rock-salt ZnO (Fm-3m) / mBEEF / calculated band gap: 1.50 eV [measured: ZnO (P63mc): band gap = 3.2 eV (300 K)]
Sc2AuCuGe2 (P3m1) / vdW-DF3-opt2 / calculated band gap: 0.00 eV
monoclinic CoNi2Si3P6 (C2, no. 5) / HSE06 / calculated band gap: 0.00 eV
trigonal ordered Hf0.5Ti0.5S2 (P-3m1, no. 164) / HSE06+D3(BJ) / calculated band gap: 1.11 eV